First-principles data

loss of one H atom from adsorbed Ru(CH2CHCHCH2)(CO)3 to the Ru(0001) surface, leaving Ru(CH2CHCHCH)(CO)3* and H*, at a hydrogen precoverage of 10.1 atoms per nm², surface cell area 1.59 nm² by optB88-vdW//rev-vdW-DF2 (remark: the same calculation in rev-vdW-DF2 missed its lab check on clean surfaces' barriers; the search may have missed a lower arrangement of the layer) → transition-state level on the energy profile, with the gas-phase reactant as zero -2.59 eV, transition-state destabilisation relative to the clean surface, both energies referenced to the gas (positive = less stable) 1.07 eV